Calculated properties

| formula | case | method | result |
|---|---|---|---|
| cluster of 4 Mn atoms on Cu(100) | most stable isomer lying flat on the surface | r²SCAN+rVV10 | shortest Mn-Mn distance within the cluster 2.71 Å; shortest distance to a surface Cu atom 2.49 Å; net Bader charge on the cluster 1.57 e; net Hirshfeld spin moment on the cluster 0.0 μB; adhesion energy against the free cluster frozen in this shape (positive if bound) 9.40 eV |
| 2-atom manganese cluster supported on the bare (10-10) surface of wurtzite ZnO | most stable isomer lying flat on the surface | r²SCAN+rVV10 | shortest Mn-Mn distance within the cluster 3.03 Å; shortest distance to a surface O atom 2.05 Å; net Bader charge on the cluster 1.80 e; net Hirshfeld spin moment on the cluster 9.0 μB; adhesion energy against the free cluster frozen in this shape (positive if bound) 4.96 eV |
| Mn_4 on clean ZrN(100) | most favorable stacked or standing-up configuration | r²SCAN+rVV10 | shortest Mn-Mn distance within the cluster 2.59 Å; shortest distance to a surface N atom 2.00 Å; net Bader charge on the cluster -0.22 e; net Hirshfeld spin moment on the cluster 8.3 μB; adhesion energy against the free cluster frozen in this shape (positive if bound) 6.87 eV |